1. amorphous SiO2 with 4.1 OH per nm², band of the antisymmetric C-H stretch of CH3 bonded to N (the 2nd highest in wavenumber of 3 such; one mode per cell) at the reacting site after the step O-H* + O-Hf(C5H5)(NMe2)2* → (O)2Hf(C5H5)(NMe2)* + HNMe2 (earlier: HfCp(NMe2)3 binds at O-H and loses NMe2 as HNMe2), 1.5 nm² cell: r2SCAN+rVV10 (remark: not checked against measurements; one small patch, and a learned potential made the glass; the product may have lower forms) infrared intensity per cell for polarization perpendicular to the surface 5.0 km/mol
2. otherwise H-covered Si(001)-2×1, band of the bend of GeH bonded to Ge and two Si (2 modes per cell) at the reacting site after the step SiH3CH3(g) → SiH2CH3* + H* (at the two atoms of one dimer (bare Ge and bare Ge)), 2.4 nm² cell: r2SCAN+rVV10 (remark: not checked against measurements; this method's intensities are noisy on Si and Ge, and weak ones by twofold or more; the product may have lower forms) infrared intensity per cell for polarization perpendicular to the surface 0.6 km/mol